Calculated properties

Q: What does r2SCAN give for tetragonal Rh<sub>5</sub>Ti<sub>4</sub>Mg (P4/mmm, No. 123)?
A: The ε″ (interband, 3 eV) is 20 and the ε″ (interband, 5 eV) is 12.

Q: What does r2SCAN give for Ta5B2P (I4/mcm)?
A: The ε″ (interband, 0.5 eV) is 59, the ε″ (interband, 0.75 eV) is 51, the ε″ (interband, 1 eV) is 40, the ε″ (interband, 1.25 eV) is 33, the ε″ (interband, 1.5 eV) is 28 and the ε″ (interband, 2 eV) is 22.